At the DD-RSH-CAM, as a correction to r²SCAN+rVV10 level, the (110) surface of Ca3MgSe4 (space group P4/mmm) shows an ionisation energy (DD-RSH-CAM) of 5.46 eV and a DD-RSH-CAM electron affinity of 1.93 eV.